Simulation summary

crystal	symmetry	system	experiment	functional	result
monoclinic sodium zinc orthophosphate (NaZnPO₄)	P2₁/c, no. 14	point defect Zn_Na	-	r²SCAN with HSE06 band edges	photoluminescence linewidth at 300 K for recombination of a valence-band hole with the defect in charge state 0 0.75 eV
B1 strontium monoxide (110)	-	terminated by SrO over SrO, from the bulk band edges	SrO (Fm-3m): electron affinity = 1 eV	HSE06 hybrid DFT	conduction band minimum below the vacuum level -0.24 eV